Calculated properties

[PBEsol] KI [Fm-3m], (001) surface, 10.5 Å film: mean distance to the nearest neighbour = 3.474 Å, distance between the film's outermost nuclei = 7.059 Å, shortest distance between two atoms = 3.452 Å
[PBE] indium(101) surface [I4/mmm], 11.1 Å slab: mean distance to the nearest neighbour = 3.298 Å, distance between the film's outermost nuclei = 8.032 Å
[PBEsol] V₂CP MAX phase(112̄0) surface [P6₃/mmc], 4.6 Å slab: mean distance to the nearest neighbour = 2.068 Å, distance between the film's outermost nuclei = 3.477 Å, shortest distance between two atoms = 1.956 Å
[PBEsol] WGeSi(100) surface [C2/m], 4.0 Å slab: mean distance to the nearest neighbour = 2.540 Å, distance between the film's outermost nuclei = 3.100 Å, shortest distance between two atoms = 2.522 Å
[PBE] ordered GaP₀.₂As₀.₈(112̄0) surface [R3m], 6.0 Å slab: mean distance to the nearest neighbour = 2.444 Å, distance between the film's outermost nuclei = 4.563 Å, shortest distance between two atoms = 2.346 Å
[PBEsol] ordered Cd₀.₅Zn₀.₅Se(112̄0) surface [R3m], 4.1 Å slab: mean distance to the nearest neighbour = 2.419 Å, distance between the film's outermost nuclei = 2.694 Å, shortest distance between two atoms = 2.363 Å
[PBEsol] TaMo₂(100) surface [Fmmm], 6.3 Å slab: mean distance to the nearest neighbour = 2.583 Å, distance between the film's outermost nuclei = 4.775 Å, shortest distance between two atoms = 2.544 Å
[PBE] Cu₂NiSn(001) surface [Cmcm], 4.3 Å slab: mean distance to the nearest neighbour = 2.541 Å, distance between the film's outermost nuclei = 2.735 Å, shortest distance between two atoms = 2.508 Å
[PBE] CdSb₄(010) surface [P2₁/c], 12.1 Å slab: mean distance to the nearest neighbour = 2.866 Å, distance between the film's outermost nuclei = 11.41 Å, shortest distance between two atoms = 2.838 Å
[PBE] indium nitride(110) surface [F4̄3m], 8.9 Å slab: mean distance to the nearest neighbour = 2.136 Å, distance between the film's outermost nuclei = 7.234 Å, shortest distance between two atoms = 2.078 Å
[PBE] rock-salt TiN [Fm-3m], (110) surface, 4.5 Å film: mean distance to the nearest neighbour = 2.060 Å, distance between the film's outermost nuclei = 2.953 Å, shortest distance between two atoms = 2.013 Å
[PBE] NaCl-type strontium oxide(001) surface, 7.8 Å slab: mean distance to the nearest neighbour = 2.545 Å, distance between the film's outermost nuclei = 5.135 Å, shortest distance between two atoms = 2.522 Å